Simulation summary

DFT-HSE06 predicts that N on O's site with added H near the interface of amorphous SiO2 on amorphous InGaZnO4 (model 2) (3.5 Å into the amorphous InGaZnO4 from interface 2) (remark: one site in one model; includes a wider rearrangement of the stack; the passivant doesn't stay bonded at the defect; not checked against measurements) has a dissociation energy for release of a free H atom, defect charge q = +2 in both initial and final states of 4.02 eV and a dissociation energy for release of a free H atom, defect charge q = +1 in both initial and final states of 4.82 eV.
HISS gives an O vacancy with added H near the interface of SiO2 on GaN(1-100) (0.7 Å into the amorphous SiO2 from interface 1) (remark: one site in one model; the passivant doesn't stay bonded at the defect; not checked against measurements) a binding energy (BE) relative to gas-phase atomic H (EF − E_VBM = 0 in GaN, positive means bound) of 4.57 eV.
DFT-r2SCAN predicts that H-decorated B_Si near the interface of SiO2 on Si(001), interface model 3 (7.7 Å into the Si from interface 1) (remark: one site in one model; not checked against measurements) has a dissociation energy for release of a free H atom, defect charge q = -1 in both initial and final states of 1.21 eV, a BE relative to gas-phase atomic H (EF − EV = 0 in Si, positive = favorable binding) of 2.17 eV, a binding energy Eb with respect to a free H atom (EF at Si mid-gap, Eb > 0 if bound) of 1.79 eV and an energy required to remove H as a free atom with EF at the bottom of the Si conduction band of 1.41 eV.
DFT-r2SCAN predicts that a Ga vacancy containing extra H near the interface of amorphous HfO2 on amorphous InGaZnO4 (1.0 Å into the amorphous InGaZnO4 from interface 1) (remark: one site in one model; includes a wider rearrangement of the stack; an unsure charge correction; a broken-symmetry spin state; its depth differs with its charge; not checked against measurements) has a dissociation energy for release of a free H atom, defect charge q = +1 in both initial and final states of 5.71 eV.
DFT-HSE06 gives Fe on Ga's site with added H near the interface of Al2O3 on GaN(0001) (3.4 Å into the GaN from interface 1, the Ga face, (0001), of GaN against Al2O3) (remark: one site in one model; not checked against measurements) a dissociation energy for release of a free H atom, defect charge q = 0 in both initial and final states of 1.85 eV, a H removal energy referenced to the free atom at EF = (Ec + Ev)/2 of GaN (positive if bound) of 1.85 eV and a BE w.r.t. free H atom (positive = bound, EF at GaN CB edge) of 1.30 eV.
HISS gives a near-interface Si dangling bond (three N neighbours) with an extra H, Si3N4 on polar-face Al0.25Ga0.75N (1.0 Å into the amorphous Si3N4 from interface 2, the N face, (000-1), of Al0.25Ga0.75N against Si3N4) (remark: one site in one model; a lower structure may be missing; a form with H as a separate proton is probably lower; not checked against measurements) a dissociation energy for release of a free H atom, defect charge q = 0 in both initial and final states of 4.03 eV and a binding energy (BE) relative to gas-phase atomic H (EF − E_VBM = 0 in Al0.25Ga0.75N, positive means bound) of 0.45 eV.